Simulation summary

Q: What does LDA give for Nb?
A: The density of states within about 0.2 eV of the Fermi energy is 1.472 states/eV per atom and the Fermi velocity averaged over the Fermi surface is 5.762 10⁵ m/s.